compound; system; functional; Mn–Br separation [angstrom]; Mn–C distance (center to ligand) [angstrom]; Br–Mn–C angle [degrees]; bond angle ∠(C–Mn–C) [degrees]
gaseous MnBr(CO)2; name: bromodicarbonylmanganese; ωB97X-D3(BJ); 2.338; 2.029; 131; 98